According to r²SCAN, the 6 Ga atoms in amorphous In-Ga-Zn oxide (In:Ga:Zn = 10:1:1) (defect-free, quenched sample 5) (remark: not checked against measurements; a learned potential made the glass) has a standard deviation over atoms of the initial-state Ga 1s shift of 0.19 eV, a lowest initial-state Ga 1s binding-energy shift (relative to their mean) of -0.32 eV and a highest initial-state Ga 1s binding-energy shift (relative to their mean) of 0.32 eV.